HSE run on 2H-aluminum nitride, Ge on the Al site complexed with Zn on the Al site (Ge_Al–Zn_Al), charge -1, spin 1/2, about C1 symmetry, nucleus: N with 3 Al at 1.87 to 1.89 Å and 1 Ge at 2.00 Å, 2.0 Å from the atom with the most spin (remark: this charge is never the stable one) finished: a_iso(¹⁴N) = 71.9 MHz, ¹⁴N dipolar HFCC A_dip (A∥ = A_iso + 2A_dip) = 5.34 MHz, quadrupolar coupling constant CQ for nitrogen-14 = 1.42 MHz, asymmetry of the EFG tensor = 0.32, spin density integrated over the atom's Voronoi cell = 0.128 electrons, Ns↑ − Ns↓ in the atom's PAW sphere = 0.023 electrons
DD-PBE0 on HSE06 geometries run on zinc-blende boron nitride, B on the N site (B_N), charge -1, spin 1/2, about C3v symmetry, nucleus: N with 4 B at 1.56 Å, 5.04 Å from the atom with the most spin, mean of 3 alike finished: a_iso(¹⁴N) = 0.89 MHz, ¹⁴N dipolar HFCC A_dip (A∥ = A_iso + 2A_dip) = 0.23 MHz, quadrupolar coupling constant CQ for nitrogen-14 = -0.12 MHz, spin density integrated over the atom's Voronoi cell = 0.003 electrons